DFT results

compound	space group	system	theory	remark	result
β-silicon nitride	-	carbon–titanium complex (C_Si–Ti_Si), charge 0, Cs symmetry, local vibrational mode: the 2nd highest of 2, mostly of atoms other than the defect's C, in a phonon gap	r2SCAN	its lab check passed, but had no case like this; may lie within the host's longitudinal optical band	ω_harm 758 cm^-1
amorphous SiO2 with 4.1 OH/nm²	-	band of the symmetric C-H stretch of CH3 bonded to N (3 modes per cell) at the reacting site before the step O-H* + O-Hf(NEtMe)3* → (O)2Hf(NEtMe)2* + HNEtMe (earlier: Hf(NEtMe)4 binds at O-H and loses NEtMe as HNEtMe), slab model with a cell area of 1.5 nm²	r2SCAN+rVV10	such values missed their lab check in r2SCAN+rVV10; one small patch, and a learned potential made the glass	ω_harm (intensity-weighted mean) 2951 cm^-1; anharmonic wavenumber ν̃_anh (Morse approximation) 2817 cm^-1; vibrational wavenumber in the harmonic approximation with hydrogen exchanged for deuterium 2122 cm^-1
α-gallium nitride	-	scandium–hydrogen complex (Sc_Ga–H_i), charge -1, Cs symmetry, local vibrational mode: the highest of 4, mainly a stretch of Sc-H	HSE06 at r2SCAN's lattice	-	ω_harm 1655 cm^-1
HfO2(-111) (monoclinic, hydroxylated, terminal OH 2.3/nm², bridging OH 2.3/nm²)	-	band of the Si-O stretch of O bonded to two Hf and Si (mixed with the skeletal bend at Si bonded to three C and O; one mode per cell) at the reacting site after the step O-H* + SiMe3(NMe2) → O-SiMe3* + HNMe2, slab model with a cell area of 1.3 nm²	rev-vdW-DF2	such values missed their lab check in r2SCAN+rVV10; the product may have lower forms	harmonic vibrational wavenumber ν̃ 870 cm^-1
Si(111) covered with hydrogen except at the reacting site	-	band of the wag of PH2 bonded to Si (one mode per cell) at the reacting site after the step PH3(g) → PH2* + H* (at two neighbouring top atoms (bare Si and bare Si)), slab model with a cell area of 1.2 nm²	rev-vdW-DF2	the product may have lower forms	harmonic vibrational wavenumber ν̃ 625 cm^-1
α-Al2O3	R-3c	Hf on Al's site next to interstitial H, charge -2, C1 symmetry, local vibrational mode: the highest of 3, an asymmetric Al-H-Hf stretch	PBEsol at r2SCAN's lattice	-	ω_harm 1782 cm^-1
H-terminated diamond(111) (one H per surface C atom)	-	band of the bend of CH bonded to three C (mixed with the motion of the slab's own bonds; 8 modes per cell) at the reacting site after the step C-H* + MoO2Cl2 → C-MoO2Cl* + HCl, slab model with a cell area of 0.9 nm²	rev-vdW-DF2	the product may have lower forms	ω_harm (intensity-weighted mean) 1259 cm^-1
4H-SiC(11-20) surface with all other sites capped by H	-	band of the bend of SiH bonded to three C (6 modes per cell) at the reacting site before the step SiH4(g) → SiH3* + H* (at two bonded surface atoms (bare Si and bare C)), slab model with a cell area of 1.1 nm²	PBEsol	less sure, as it couples to atoms that were held	ω_harm (intensity-weighted mean) 753 cm^-1
gaseous SnO2	-	name: tin dioxide	ωB97X-D3(BJ)	-	harmonic frequency ω_1 (of 4 modes, lowest first) 172 cm^-1; harmonic frequency ω_2 (of 4 modes, lowest first) 176 cm^-1; harmonic frequency ω_3 (of 4 modes, lowest first) 825 cm^-1; harmonic frequency ω_4 (of 4 modes, lowest first) 933 cm^-1
otherwise H-saturated 2×1 Si0.25Ge0.75(001) surface	-	band of the antisymmetric Si-H stretch of SiH3 bonded to Si (4 modes per cell) at the reacting site after the step Si2H6(g) → SiH3* + SiH3* (at the two atoms of one dimer (bare Si and bare Si)), slab model with a cell area of 2.5 nm²	rev-vdW-DF2	the product may have lower forms	ω_harm (intensity-weighted mean) 2140 cm^-1
gaseous ReOCl2	-	name: dichlorooxorhenium	ωB97X-D3(BJ)	-	harmonic frequency ω_1 (of 6 modes, lowest first) 108 cm^-1; harmonic frequency ω_2 (of 6 modes, lowest first) 141 cm^-1; harmonic frequency ω_3 (of 6 modes, lowest first) 205 cm^-1; harmonic frequency ω_4 (of 6 modes, lowest first) 422 cm^-1; harmonic frequency ω_5 (of 6 modes, lowest first) 444 cm^-1; harmonic frequency ω_6 (of 6 modes, lowest first) 1138 cm^-1
Ge(100)-(2×1), with one H on each dimer atom	-	band of the symmetric Si-C stretch of CH3 bonded to Si (one mode per cell) at the reacting site after the step Ge-H* + SiMe3(NMe2) → Ge-SiMe3* + HNMe2, 1.3 nm² cell	PBEsol	the product may have lower forms	harmonic vibrational wavenumber ν̃ 612 cm^-1